Computed values

Compound; Case; Functional; Remark; Change in work function on coating [eV]
bare Ni(111); ordered monolayer of the carboxylic acid C5H10O2 (R-COOH → RCOO* + ½ H2, R = butyl), 4.81 molecules per nm², 1 per cell; BEEF-vdW on rev-vdW-DF2 geometries; "this kind of calculation missed its lab check; such changes were mostly too negative"; -1.36